With HSE06, we obtain for Ge substituting for Si (next to 3 Hf and 6 Pt) in Hf3Pt4Si4 (space group C2/m) (1 in 12) a substitutional energy of 0.7 eV.

With r²SCAN, we obtain for orthorhombic Al2 Ir1(001) surface (space group Cmcm) (23.1 Å thick film) an E_vac − E_F of 4.2 eV.

With PET-OMat-S (machine-learned potential), we obtain for a neutral Ba vacancy (next to 3 Ge and 1 Si) in Ba4SiGe (space group R-3m) (24-atom cell, from the pure elements) an E_form of 1.5 eV.

Calculations on rhombohedral Cs1 La1 Se1 Te1 (space group R3m) with r2SCAN+D4 yield a volume of 40 Å^3/atom.

Calculations on substitutional C on the N site in hexagonal Ge1 In1 N2 Ti4 (space group P-6m2) (substitution level 1/8) with PBEsol yield a mean density of states in a window of roughly ±0.4 eV centred on E_F of 0.507 states/eV per atom.

Calculations on substitutional Te on the Cl site (site 1 of 2) in tetragonal ordered RbCl0.75Br0.25 (space group I4/mmm) (substitution level 1/15) with HSE06 yield a unit cell dimension a of 6.795 angstrom, a lattice parameter c of 13.58 angstrom, a doped-site bond distance d_avg, averaged over the 6 nearest neighbours of 3.570 angstrom and an atomic volume change ΔΩ/Ω_0 of 2.157 %.

With r2SCAN+D3(BJ)-ATM+SOC, we obtain for CsHg2InSe4 (space group I222) (remark: doubtful) a hole eff. mass (directional harmonic avg.) of 1.498 m_e.

Calculations on Ni substituting for Cu in CuAu-ordered CuAlSe2 (space group P-4m2) (1 in 8) with r2SCAN+rVV10 yield a total magnetization of the cell of 1 μB and a largest on-site spin moment of 0.657 μB.

With PBEsol, we obtain for a neutral missing O atom (next to 2 Al) in monoclinic Al1 Ge1 La1 O5 (space group C2/c) (supercell of 32 atoms) a computed largest E_g near the Fermi energy of 2.170 eV and a computed E_gap (HOMO-LUMO) of 1.160 eV.

With PBEsol, we obtain for monoclinic In1 Pt2 Sb1 Sr1 (space group P2_1/m) a lowest zone-center optical phonon frequency (negative if imaginary) of 34.65 cm^-1.

With LDA, we obtain for substitutional Au on the Al site in B2 IrAl (substitution level 1/16) (remark: doubtful: it includes the strain energy of another functional's geometry) a substitutional energy of 3.0 eV.

With PBEsol, we obtain for trigonal Co9 Ir1 Ru4 (space group P3m1) a mean density of states in a window of roughly ±0.4 eV centred on E_F of 1.097 states/eV per atom, a spin polarisation of the electronic states near the Fermi level of -17.53 % and a largest on-site spin moment of 1.693 μB.

Calculations on orthorhombic Cr1 Ir2 Ru3 (space group Amm2) with v2-sregTM yield a mean density of states in a window of roughly ±0.4 eV centred on E_F of 0.855 states/eV per atom.

With LDA, we obtain for a neutral Cd-on-Mg antisite defect (site 1 of 2) in monoclinic ordered Mg0.5Cd0.5Se0.75Te0.25 (space group Cm) (32-site supercell, all Δμ = 0 relative to the elemental phases) (remark: doubtful: it includes the strain energy of another functional's geometry) an E_form of 1.4 eV.

Calculations on Ta5VCrGa (space group Pmm2) with MACE-MPA-0 (machine-learned potential) yield a volume of 16 Å^3/atom.

With r²SCAN, we obtain for cubic Pt1 Sc1 Sn1(110) surface (space group F-43m) (11.2 Å thick film) a mean density of states in a window of roughly ±0.2 eV centred on E_F of 0.627 states/eV per atom.